{"formula": "GaAl2PSb2", "sg": "Imm2", "xc": "MS1", "hole eff. mass (directional harmonic avg.) [m_e]": 0.206}
{"formula": "Ta4B3Sn", "sg": "P63/mmc", "case": "neutral Ta vacancy (6-fold site), 48-atom cell, from the pure elements", "xc": "HSE06", "remark": "doubtful: it includes the strain energy of another functional's geometry", "ΔEf [eV]": 8.12}
{"formula": "FeCo5Pd2 (11-20)", "sg": "P3m1", "case": "5.1 Å slab", "xc": "HSE12", "remark": "doubtful: it includes the strain energy of another functional's geometry", "surface formation energy [J m⁻²]": 1.61}
{"formula": "tetradymite-type Bi2Te2Se", "case": "substitutional Cd impurity at the Bi site, 1 in every 14 substituted", "xc": "r2SCAN+rVV10", "remark": "doubtful: it includes the strain energy of another functional's geometry", "substitution energy [eV]": 0.43}
{"formula": "Ag2S3 (010)", "sg": "Fdd2", "case": "12.3 Å slab", "xc": "PBEsol", "electron affinity χ [eV]": 4.02}
{"formula": "RhPtCuAl", "sg": "F-43m", "xc": "r2SCAN", "lattice parameter a [angstrom]": 5.969}
{"formula": "Ca2RhF8", "sg": "C2/m", "xc": "HSE12s", "calculated band gap Eg [eV]": 2.88}
{"formula": "Ti5Se8", "sg": "C2/m", "xc": "r2SCAN", "lattice parameter a [angstrom]": 12.03, "b [angstrom]": 7.227, "c-axis lattice parameter [angstrom]": 8.622}
{"formula": "M-type LuTaO4", "sg": "C2/c", "case": "Bi substituting for Lu, 1 in 4", "xc": "HSE06", "calculated width of the largest electronic gap close to EF [eV]": 4.824, "calculated occupied-unoccupied gap [eV]": 4.824}
{"formula": "NaLi2AgI4 (100)", "sg": "I-42m", "case": "13.2 Å slab", "xc": "PBEsol", "ionization energy [eV]": 5.96}
{"formula": "CsCeS2", "sg": "R-3m", "case": "(11-20) surface, 4.2 Å film", "xc": "r2SCAN", "ionization energy [eV]": 2.88}
{"formula": "V2Ti2O7", "sg": "C2/m", "case": "substitutional Al impurity at the Ti site, 1 in every 6 substituted", "xc": "r2SCAN0", "remark": "doubtful: the k-mesh, or the interpolation on it, may be too coarse", "calculated occupied-unoccupied gap [eV]": 0.816}